r²SCAN gives Ta2NiGa3 in P63/mmc a ⟨ε_2^inter⟩ (800–2500 nm) of 39.
r²SCAN+rVV10 gives Cs₄LaCe₃S₈ in R-3m a zz component of the La electric-field-gradient tensor in its principal axis system of 6.89 ×10²¹ V/m², an EFG asymmetry parameter η at the La site of 0.00, a La quadrupolar coupling constant C_Q (absolute value) of 34.3 MHz and a highest nuclear quadrupole resonance frequency of lanthanum of 7.35 MHz.
r²SCAN+rVV10 predicts that Ba4OBr6 in P63mc has an electron occupation of the 5p subshell per barium atom of 6.0, a barium 5p band centre (filled states only, valence band top at zero) of -11.00 eV, an electron occupation of the 2p subshell per oxygen atom of 5.5, an oxygen 2p band centre (filled states only, valence band top at zero) of -0.22 eV, an electron occupation of the 4p subshell per bromine atom of 5.8 and a bromine 4p band centre (filled states only, valence band top at zero) of -1.46 eV.
r²SCAN gives rutile GeO₂ in P4₂/mnm a m_e* in the ab plane of 0.30 m_e and an electron effective mass m_e* along the c direction of 0.23 m_e.
r²SCAN+rVV10 gives Er₂CI₂ in P-3m1 (remark: 4f levels left out) a hull distance of 0.0 meV per atom, a volumetric mass density of 7.65 g cm⁻³ and an energy of formation including the spin-orbit interaction of -1.207 eV atom⁻¹.
r²SCAN gives Sr2MgO2Cl2 in I4/mmm a m_e* in the ab plane of 0.46 m_e and an electron effective mass m_e* along the c direction of 0.74 m_e.
r²SCAN predicts that Sr₂GaSn in Amm2 has a mean Bader atomic volume of strontium of 22.9 Å³, a mean Bader atomic volume of gallium of 39.5 Å³ and a mean Bader atomic volume of tin of 46.9 Å³.
r²SCAN gives Sc₆AlAs₂ in P-62m a mean Bader atomic volume of scandium of 14.3 Å³, a mean Bader atomic volume of aluminum of 36.2 Å³ and a mean Bader atomic volume of arsenic of 33.6 Å³.
r²SCAN gives LaYAuGa in F-43m a shear modulus G of 19.8 GPa, an elastic modulus of 54.4 GPa, a lateral contraction ratio ν of 0.37, a volumetric mass density of 8.11 g cm⁻³, a bulk modulus (K) of 70.8 GPa and a universal anisotropy of 0.07.
r²SCAN predicts that Y3Pd3Al in Cmcm has an ε_2^inter(3 eV) of 6.2 and an ε_2^inter(5 eV) of 6.1.
r²SCAN gives Hf₂MoCo in P4/mmm an absolute value of the spin moment μ_S at the Co site (SOC included) of 1.14 Bohr magnetons.
r²SCAN shifted to the HSE06 gap+SOC gives Cs₂PbCu₂Cl₆ in C2/m a direct absorption edge (α = 1 μm⁻¹) of 3.21 eV, a computed blueshift of the absorption onset from the bandgap of 0.24 eV, a direct absorption edge (α = 10 μm⁻¹) of 3.44 eV, a linear absorption coefficient (direct transitions, 589 nm) of 0.00 per μm and a theoretical maximum power conversion efficiency of a 0.5 μm thick solar cell from direct absorption of 2.6 %.
r²SCAN gives K₂RuCl₄F₂ in C2/m an electron effective mass along b of 24 m_e and an electron effective mass at 21° from [101] of 49 m_e.
r²SCAN gives TiTa2W8 in C2/m a mean Bader atomic volume of titanium of 9.6 Å³, a mean Bader atomic volume of tantalum of 14.7 Å³ and a mean Bader atomic volume of tungsten of 17.4 Å³.
HSE06 predicts that HfSeS in C2/m has a computed smallest direct gap of 1.38 eV, a computed SOC-corrected band gap of 1.11 eV and a computed lowest direct bandgap including spin-orbit interaction of 1.28 eV.
r²SCAN+rVV10 gives Rb2NaAcCl6 in P21/c a hull distance of 61 meV per atom, a cohesive energy per atom of 3.94 eV atom⁻¹, a volumetric mass density of 3.32 g cm⁻³ and an energy of formation including the spin-orbit interaction of -2.493 eV atom⁻¹.
r²SCAN+U predicts that Ba₂CrSnO₆ in I4/mmm has a bulk modulus B_0 of 164 GPa.
r²SCAN shifted to the HSE06 gap predicts that BaZn₂(PO₄)₂ in P2₁/c has a RI (long-wavelength limit) of 1.60, an electronic dielectric constant of 2.58, a RI at 589 nm of 1.62, a double refraction at long wavelengths of 0.007, a birefringence at 589 nm of 0.008 and a V_d of 70.
r²SCAN+rVV10 gives Rb₃Sc₂CrTe₆ in C2/m a μ_Cr of 3.23 Bohr magnetons.
r²SCAN+rVV10 predicts that C₁₂H₁₈N₈O₂ in P-1 has a hole mass 14° off [11−1] of 4.8 m_e, a hole mass 25° off [011] of 9.4 m_e and a hole mass 12° off [101] of 18 m_e.
HSE06 gives Cu₂CdSiTeSe₃ in Cm a computed smallest direct gap of 1.38 eV, a computed SOC-corrected band gap of 1.26 eV and a computed lowest direct bandgap including spin-orbit interaction of 1.26 eV.
HSE06 predicts that Na₃HoSi₂O₇ in P6₃/m (remark: 4f levels left out) has a computed smallest direct gap of 5.75 eV.
r²SCAN+rVV10 predicts that BaAgSb in P6₃/mmc has a computed lowest direct bandgap including spin-orbit interaction of 0.63 eV.
r²SCAN+rVV10 predicts that Mn3Te8 in R-3 has a maximum ρλ over the transport axes of 41.8 ×10⁻¹⁶ Ω m² and a spin polarisation of the current of 100 %.